Simulation summary

Formula, Case, Functional, Remark, Result
amorphous InGaZnO4 capped with amorphous SiO2 (model no. 2), In atom (bonded to 5 O at 2.06 to 2.25 Å; 2.8 Å from the defect's centre; 0.3 Å into the amorphous SiO2 from the interface) at a Ga vacancy with added H (charge +2; spin moment 2 μB; 2.2 Å into the amorphous InGaZnO4 from the interface) in a stack, HSE06 ΔSCF, atoms' shifts narrowly missed their lab check; one small model of the interface; the mean of any spin-split line; includes a wider rearrangement of the stack; atoms move off their sites; includes this model's interface dipole, In 3d CLS vs. mean BE inside defect-free a-InGaZnO4 2.21 eV
non-crystalline In-Zn oxide of metal composition In:Zn = 2:1, nearest metal to an H on metal at an O vacancy holding two H (charge +2), r2SCAN ΔSCF, "not checked against measurements; a learned potential made the glass; without the cell's charged background, about 0.2 eV higher per unit of positive charge; some sites include a lasting rearrangement of the glass", "In 3d binding energy minus its mean value in the defect-free film (averaged over 6 In sites) -0.03 eV; In 3d binding energy minus its mean value in the defect-free film (minimum over 6 In sites) -0.33 eV; highest In 3d core-level shift among 6 In sites, relative to the mean In 3d binding energy of the defect-free film 0.27 eV"
non-crystalline In-Zn oxide of metal composition In:Zn = 5:1, "In atom (with a share of the trapped electrons; neighbours O at 2.09, 2.19, 2.27 and 2.56 Å; nearest metal In at 3.20 Å; 1.71 Å from the defect) at an O vacancy with one H 3.4 Å away (charge -1; as H on metal; the missing O was bonded to 3 In and 1 Zn; the metals nearest to the vacant site are In at 1.7 Å, In at 2.0 Å, In at 2.4 Å, In at 2.5 Å and Zn at 3.7 Å)", LAK ΔSCF on r2SCAN geometries, "not checked against measurements; a learned potential made the glass; the structure isn't a minimum in HSE06; it may ionize in a larger cell; metals trap two of the electrons, and in HSE06 such forms are almost never as stable as charge +1; without the cell's charged background, about 0.2 eV higher per unit of positive charge", ΔEB(In 3d) with respect to the pristine-film In average -0.34 eV
"amorphous mixed oxide of indium, gallium and zinc in the atomic proportions 3:1:1", "In atom (with a share of the trapped electrons; neighbours O at 2.14, 2.15, 2.18 and 2.32 Å; nearest metal Ga at 2.59 Å; 2.27 Å from the defect) at an O vacancy holding one H (charge -1; as H on metal; the missing O was bonded to 2 In, 1 Ga and 1 Zn; nearest metals Zn at 2.0 Å, Ga at 2.1 Å, In at 2.3 Å, In at 2.5 Å and In at 3.2 Å)", LAK ΔSCF on r2SCAN geometries, "not checked against measurements; a learned potential made the glass; it may ionize in a larger cell; metals trap two of the electrons, and in HSE06 such forms are almost never as stable as charge +1; without the cell's charged background, about 0.2 eV higher per unit of positive charge", ΔEB(In 3d) with respect to the pristine-film In average -0.62 eV